Calculated properties

Q: What does GAM give for Cs5CuO2Te (P4/mmm)?
A: The calculated E$_{gap}$ is 0.39 eV.

Q: What does HSE give for silver zinc tin sulfide (Ag$_{2}$ZnSnS$_{4}$) (I-42m)?
A: The calculated E$_{gap}$ is 1.40 eV.

Q: What does optB86b-vdW give for the strontium nickel bromide SrNiBr$_{6}$ (R-3m) (in the RaNiBr$_{6}$ lattice)?
A: The calculated E$_{gap}$ is 0.00 eV.

Task: estimate the HSE result for Li2BaCaSb2 (P-3m1) (on the lattice of Li2BaCaAs2).
Answer: calculated E$_{gap}$ 0.59 eV